Computed values

orthorhombic antimony selenide, substitutional N impurity at the Se site (NSe), 4c Wyckoff site, 3 Sb neighbors, mean distance 2.87 Å; HSE06; nearest-neighbour N–Sb distance, charge state -1 2.10 Å; Δr(N) from the lattice site, q = -1 0.83 Å